compound & symmetry & case & method & result \\
\hline
Mo1 O4 Sn1 & P21/c & - & DFT (r2SCAN) & calculated band gap 0.0 eV \\
Na2Li2Zn15 & R-3m & (11-23) surface & DFT (r2SCAN) & surface energy 0.9 J/m² \\